First-principles data

When As2 In1 O8 Sc1 in I-4m2 is calculated with DFT (r2SCAN), the elastic modulus c11 is 255 GPa, the elastic modulus c12 is 59.5 GPa, the elastic modulus c13 is 119 GPa, the elastic modulus c33 is 369 GPa, the elastic modulus c44 is 75.9 GPa and the elastic modulus c66 is 31.1 GPa.
When Al3 N4 Y1 in Cm (600 K) is calculated with DFT (r2SCAN), the lattice thermal conductivity (κl) along [100] is 10 W/m-K, the κL,b is 19 W/m-K and the c-axis lattice thermal conductivity is 9.1 W/m-K.
When As2 La1 Pt2 Sr1 in P-3m1 is calculated with DFT (r2SCAN), the a-axis resistivity at 300 K is 17 μΩ·cm and the resistivity ρc at T = 300 K is 1000 μΩ·cm.
We ran DFT (r2SCAN) on Li2SeO4·H2O in P2_1 and found that its phonon free energy at 50 K is 124 meV atom⁻¹, its phonon free energy at 100 K is 123 meV atom⁻¹, its phonon free energy at 200 K is 115 meV atom⁻¹, its phonon free energy at 298 K is 100 meV atom⁻¹, its phonon free energy at 600 K is 26 meV atom⁻¹ and its phonon free energy at 1000 K is -120 meV atom⁻¹.
When Nd2 O7 Pt2 in Fd-3m (600 K) is calculated with DFT (r2SCAN), the frequency at 50% cumulative lattice thermal conductivity is 48 cm-1 and the frequency at 90% cumulative lattice thermal conductivity is 180 cm-1.
We ran r2SCAN+SOC on n-type carriers in Al1 B4 H16 K1 in Fddd and found that its (PF/τ)_max (300 K) is 14 ×10¹⁰ W/(m K² s), its (PF/τ)_max (600 K) is 31 ×10¹⁰ W/(m K² s) and its (PF/τ)_max (900 K) is 40 ×10¹⁰ W/(m K² s).
When holes in InGa2F9 in P321 is calculated with r2SCAN+SOC (remark: The holes are so heavy that they may hop rather than move in bands, which the calculation assumes), the Seebeck coefficient α for a doping density of 1e+18/cm³ at 300 K is 768 μV K⁻¹, the Seebeck coefficient α for a doping density of 1e+19/cm³ at 300 K is 569 μV K⁻¹, the Seebeck coefficient α for a doping density of 1e+20/cm³ at 300 K is 372 μV K⁻¹ and the Seebeck coefficient α for a doping density of 1e+21/cm³ at 300 K is 183 μV K⁻¹.
When H1 I1 Te1 Th1 in R3m (600 K) is calculated with r2SCAN+rVV10, the median velocity of phonons carrying heat along the worst-conducting direction is 1.3 km s⁻¹ and the median lifetime of the phonons responsible for heat conduction along the hardest heat-flow direction is 45 ps.
We ran HSE06+SOC on Cd1 Cu4 S8 Sn2 Zn1 in P-42m and found that its ratio of a-axis electrical conductivity to relaxation time at 600 K without doping is 9.3e-05 ×10¹⁸ per Ω m s, its ratio of a-axis electrical conductivity to relaxation time at 900 K without doping is 0.0067 ×10¹⁸ per Ω m s, its σc/τ (undoped, 600 K) is 9.9e-05 ×10¹⁸ per Ω m s and its σc/τ (undoped, 900 K) is 0.0069 ×10¹⁸ per Ω m s.
When Ga6 N1 Zr10 in P-31m is calculated with DFT (r2SCAN), the ωp (E ∥ a) is 1.9 eV and the c-axis plasma frequency is 3.3 eV.
We ran HSE06+SOC on zinc-blende GaAs in F-43m and found that its 900 K intrinsic carrier concentration is 4.8e+15 per cm³.
We ran DFT (r2SCAN) on Cu1 Se2 Y1 in C2/m and found that its rms vibrational amplitude of Se in the a direction at 298 K is 0.089 angstrom, its root mean square displacement (RMSD) of Se along the crystallographic b axis at 298 K is 0.091 angstrom and its rms displacement of Se along c at 298 K is 0.093 angstrom.
We ran HSE06+SOC on WMoTe4 in Cmm2 and found that its 600 K intrinsic carrier concentration is 3e+15 per cm³ and its 900 K intrinsic carrier concentration is 2.3e+17 per cm³.
When Ir1 O7 P2 in P-1 is calculated with DFT (r2SCAN), the mean atomic volume is 12.6 Å³ per atom.
We ran r2SCAN+SOC on electrons in SrCa2BN3 in P4/mmm (remark: The undoped crystal's own electrons and holes change the coefficient by 10 μV/K or more up to 10¹⁸ per cm³ at 600 K and up to 10¹⁹ at 900 K, and the second set's often at heavier doping and lower temperature too. Those values hang on the gap, and on giving electrons and holes the same relaxation time. r2SCAN usually makes a gap too narrow. HSE06 gives these bands a gap of 0.87 eV) and found that its Seebeck coefficient α for a doping density of 1e+18/cm³ at 900 K is -105 μV K⁻¹, its Seebeck coefficient α for a doping density of 1e+19/cm³ at 900 K is -234 μV K⁻¹ and its Seebeck coefficient α for a doping density of 1e+20/cm³ at 900 K is -149 μV K⁻¹.
When La2MgNi2 in P4/mbm is calculated with DFT (r2SCAN), the rms atomic displacement of lanthanum per Cartesian direction at 298 K is 0.109 angstrom, the rms atomic displacement of magnesium per Cartesian direction at 298 K is 0.124 angstrom and the rms atomic displacement of nickel per Cartesian direction at 298 K is 0.147 angstrom.
We ran DFT (r2SCAN) on Al1 O2 S1 Y1 in P4mm and found that its rms atomic displacement of yttrium per Cartesian direction at 0 K is 0.034 angstrom, its rms atomic displacement of aluminum per Cartesian direction at 0 K is 0.044 angstrom, its rms atomic displacement of oxygen per Cartesian direction at 0 K is 0.051 angstrom and its rms atomic displacement of sulfur per Cartesian direction at 0 K is 0.048 angstrom.
We ran DFT (r2SCAN) on 15R-ZnS and found that its a-axis CTE at 300 K is 7.4 ppm/°C, its linear thermal expansion coefficient αb at 300 K is 7.4 ppm/°C and its lattice thermal expansion coefficient (1/c)(dc/dT) at 300 K is 6.7 ppm/°C. When ZnS (hexagonal, P63mc) is measured, the linear thermal expansion coefficient is 6.5 10⁻⁶/K (in the basal plane). When ZnS (wurtzite, P63mc) is measured, the linear thermal expansion coefficient is 4.4 10⁻⁶/K (along c, 298 K).
When Al1 O3 Si1 in P-31m is calculated with DFT (r2SCAN), the heat of formation is -2.94 eV/atom.
When Ge1 Hf3 in P4_2/n is calculated with DFT (r2SCAN), the phonon free energy at 50 K is 24 meV atom⁻¹, the phonon free energy at 100 K is 18 meV atom⁻¹, the phonon free energy at 200 K is -5 meV atom⁻¹, the phonon free energy at 298 K is -41 meV atom⁻¹, the phonon free energy at 600 K is -192 meV atom⁻¹ and the phonon free energy at 1000 K is -454 meV atom⁻¹.
We ran r2SCAN+SOC on BeSiSb2 in I-42d (remark: The undoped crystal's own electrons and holes change the coefficient by 10 μV/K or more up to 10¹⁸ per cm³ at 600 K and up to 10¹⁹ at 900 K, and the second set's often at heavier doping and lower temperature too. Those values hang on the gap, and on giving electrons and holes the same relaxation time. r2SCAN usually makes a gap too narrow. HSE06 gives these bands a gap of 0.73 eV) and found that its 300 K intrinsic carrier concentration is 1.8e+15 per cm³, its 600 K intrinsic carrier concentration is 4e+17 per cm³ and its 900 K intrinsic carrier concentration is 3.4e+18 per cm³.
When p-type carriers in Ac2 O3 in P-3m1 is calculated with HSE06+SOC, the Seebeck coefficient α for a doping density of 1e+18/cm³ at 600 K is 810 μV K⁻¹, the Seebeck coefficient α for a doping density of 1e+19/cm³ at 600 K is 612 μV K⁻¹, the Seebeck coefficient α for a doping density of 1e+20/cm³ at 600 K is 414 μV K⁻¹ and the Seebeck coefficient α for a doping density of 1e+21/cm³ at 600 K is 218 μV K⁻¹.
We ran r2SCAN+SOC on p-type carriers in Na2 O7 P2 Pd1 in C2/c (remark: The holes are so heavy that they may hop rather than move in bands, which the calculation assumes) and found that its Seebeck coefficient α for a doping density of 1e+18/cm³ at 300 K is 772 μV K⁻¹, its Seebeck coefficient α for a doping density of 1e+19/cm³ at 300 K is 573 μV K⁻¹, its Seebeck coefficient α for a doping density of 1e+20/cm³ at 300 K is 374 μV K⁻¹ and its Seebeck coefficient α for a doping density of 1e+21/cm³ at 300 K is 168 μV K⁻¹.
When F3 La1 in P6_3cm is calculated with DFT (r2SCAN) (remark: signs depend on the cell's orientation), the ionic contribution to the Pockels coefficient r33 is -0.48 pm/V, the ionic contribution to the Pockels coefficient r51 is -0.41 pm/V and the ionic contribution to the Pockels coefficient r13 is -0.29 pm/V.